Calculated properties

We ran PBE on Ag on the Na site in NaMo$_{3}$S$_{3}$ (P6$_{3}$/m) (sublattice concentration 1/4) (remark: doubtful) and found that its net spin magnetisation per cell is 0.481 μ_B and its maximum local spin moment is 0.034 μ_B.
When Br on the S site (site 1 of 3) in SnGeS$_{3}$Se (P1) (sublattice concentration 1/18) is calculated with LDA, the net spin magnetisation per cell is 1 μ_B and the maximum local spin moment is 0.363 μ_B.
When N at a substitutional site in carbon (C) (Fmmm) (sublattice concentration 1/48) is calculated with LDA (remark: doubtful), the net spin magnetisation per cell is 0.215 μ_B and the maximum local spin moment is 0.025 μ_B.
We ran optB88-vdW on a neutral vacancy on the N sublattice (site 1 of 2) in beta-trisilicon tetranitride (supercell of 42 atoms) and found that its net spin magnetisation per cell is 1 μ_B and its maximum local spin moment is 0.203 μ_B.
When O on the F site in PbFCl-type SrFCl (doped with 25% oxygen) is calculated with WC, the net spin magnetisation per cell is 1 μ_B and the maximum local spin moment is 0.752 μ_B.
We ran PBEsol on Ge on the N site (site 1 of 4) in YGa$_{3}$N$_{4}$ (P3m1) (doped with 25% germanium) (remark: doubtful: the k-mesh, or the interpolation on it, may be too coarse) and found that its net spin magnetisation per cell is 0.086 μ_B and its maximum local spin moment is 0.048 μ_B.
When Se on the As site (site 3 of 5) in ordered AlP$_{0.375}$As$_{0.625}$ (Cm) (sublattice concentration 1/10) is calculated with PBE (remark: doubtful), the net spin magnetisation per cell is 0.278 μ_B and the maximum local spin moment is 0.005 μ_B.
We ran PBEsol+D3(BJ) on a neutral vacancy on the Bi sublattice (next to 6 Ba and 3 Na) in NaBaBi (P31m) (supercell of 27 atoms) (remark: doubtful: the moment doesn't fit the electron count, so bands are partly filled on this k-mesh) and found that its net spin magnetisation per cell is 0.710 μ_B and its maximum local spin moment is 0.081 μ_B.
We ran PBE on Br substituting for Te (site 3 of 3) in SnPtS2Te2 (Cm) (1 in 8) (remark: doubtful) and found that its net spin magnetisation per cell is 0.002 μ_B and its maximum local spin moment is 0.000 μ_B.
When In on the Si site (site 2 of 3) in ordered Ge$_{0.25}$Si$_{0.75}$C (P3m1) (doped with 16.7% indium) is calculated with PBEsol (remark: doubtful), the net spin magnetisation per cell is 0.203 μ_B and the maximum local spin moment is 0.096 μ_B.
We ran r2SCAN on N substituting for O (3-fold site) in M'-YTaO4 (P2/c) (6.25% N) and found that its net spin magnetisation per cell is 1 μ_B and its maximum local spin moment is 0.591 μ_B.
When neutral F at an interstitial site in hexagonal gallium mononitride (supercell of 36 atoms) is calculated with PBE (remark: doubtful), the net spin magnetisation per cell is 0.002 μ_B and the maximum local spin moment is 0.000 μ_B.
We ran LAK on a neutral Sb-on-In antisite defect in zinc-blende indium monoantimonide (supercell of 32 atoms) and found that its net spin magnetisation per cell is 0.069 μ_B and its maximum local spin moment is 0.008 μ_B.
When a neutral O interstitial in CrOCl (Pmmn) (24-atom cell) is calculated with r2SCAN, the net spin magnetisation per cell is 24 μ_B and the maximum local spin moment is 2.920 μ_B.
When P on the Si site (site 7 of 11) in SnSi$_{11}$ (P3m1) (sublattice concentration 1/44) is calculated with LAK (remark: doubtful), the net spin magnetisation per cell is 0.336 μ_B and the maximum local spin moment is 0.015 μ_B.
We ran r2SCAN on As substituting for S in CsLi3S2 (P-3m1) (1 in 12) and found that its net spin magnetisation per cell is 1 μ_B and its maximum local spin moment is 0.356 μ_B.
We ran TPSS on a neutral Cu self-interstitial in AuCuO (Cmme) (supercell of 24 atoms) (remark: doubtful) and found that its net spin magnetisation per cell is 0.005 μ_B and its maximum local spin moment is 0.001 μ_B.
When Te on the I site (site 1 of 2) in 4H-cadmium diiodide (sublattice concentration 1/16) is calculated with r2SCAN+D4 (remark: doubtful), the net spin magnetisation per cell is 1 μ_B.
We ran PBEsol on Sn on the As site in SrAs$_{2}$O$_{6}$ (P$\bar{3}$1m) (sublattice concentration 1/6) and found that its net spin magnetisation per cell is 0.999 μ_B and its maximum local spin moment is 0.067 μ_B.
We ran LDA on a neutral Ag vacancy in chalcopyrite AgGaS2 (I-42d) (32-atom cell) (remark: doubtful) and found that its net spin magnetisation per cell is 0.006 μ_B and its maximum local spin moment is 0.001 μ_B.
We ran LDA on a neutral Al-on-P antisite defect (site 1 of 2) in ordered AlAs$_{0.5}$P$_{0.5}$ (P3m1) (supercell of 32 atoms) (remark: doubtful: the moment doesn't fit the electron count, so bands are partly filled on this k-mesh) and found that its net spin magnetisation per cell is 0.626 μ_B and its maximum local spin moment is 0.055 μ_B.
We ran r2SCAN on Al on the Mn site in cubic caesium manganese fluoride (sublattice concentration 1/6) (remark: doubtful: the moment doesn't fit the electron count, so bands are partly filled on this k-mesh) and found that its net spin magnetisation per cell is 4.281 μ_B and its maximum local spin moment is 4.588 μ_B.
We ran PBE on neutral H at an interstitial site in GeC$_{7}$ (P$\bar{4}$3m) (supercell of 64 atoms) and found that its net spin magnetisation per cell is 1 μ_B and its maximum local spin moment is 0.245 μ_B.
When a neutral vacancy on the Ti sublattice in titanium(IV) oxide (TiO$_{2}$) (P6$_{4}$22) (supercell of 27 atoms) is calculated with PBEsol, the net spin magnetisation per cell is 1.997 μ_B and the maximum local spin moment is 0.374 μ_B.
When B on the Si site (site 1 of 2) in HfZrSi$_{2}$O$_{8}$ (I$\bar{4}$m2) (sublattice concentration 1/6) is calculated with PBE, the net spin magnetisation per cell is 1 μ_B and the maximum local spin moment is 0.238 μ_B.
We ran PBEsol on a neutral vacancy on the Ta sublattice in TaFeSb (I$\bar{4}$m2) (24-atom supercell, -0.5% in-plane biaxial strain, (001)-oriented in the ordered crystal's frame) and found that its net spin magnetisation per cell is 1.091 μ_B and its maximum local spin moment is 0.320 μ_B.
When N substituting for O (next to 1 Hf and 2 Zr) in HfZr2TiO8 (Cmmm) (1 in 16) is calculated with r2SCAN, the net spin magnetisation per cell is 0.999 μ_B and the maximum local spin moment is 0.529 μ_B.
When Tl on the Mg site in K$_{2}$MgZnF$_{6}$ (Fm$\bar{3}$m) (doped with 25% thallium) is calculated with r2SCAN+D3(BJ), the net spin magnetisation per cell is 1 μ_B and the maximum local spin moment is 0.199 μ_B.
When Ba on the Y site in YBiO$_{4}$ (I4$_{1}$/amd) (sublattice concentration 1/4) is calculated with r2SCAN, the net spin magnetisation per cell is 1 μ_B and the maximum local spin moment is 0.200 μ_B.
We ran PBEsol on a neutral vacancy on the Ge sublattice (next to 4 Si) in ordered Sn$_{0.1}$Ge$_{0.2}$Si$_{0.7}$ (Cm) (supercell of 30 atoms) (remark: doubtful) and found that its net spin magnetisation per cell is 0.172 μ_B and its maximum local spin moment is 0.020 μ_B.
When a neutral vacancy on the Cd sublattice (3-fold site) in BaCd$_{2}$CSe (P3m1) (30-atom supercell, -1% in-plane biaxial strain, (0001)-oriented in the ordered crystal's frame) is calculated with WC (remark: doubtful: the moment doesn't fit the electron count, so bands are partly filled on this k-mesh), the net spin magnetisation per cell is 1.556 μ_B and the maximum local spin moment is 0.440 μ_B.
When a neutral H interstitial in Si3Ge2Sn (P3m1) (under +1% of biaxial strain in the (0001) plane (on the ordered crystal's own axes), 24-atom cell) is calculated with PBEsol (remark: doubtful), the net spin magnetisation per cell is 0.208 μ_B and the maximum local spin moment is 0.018 μ_B.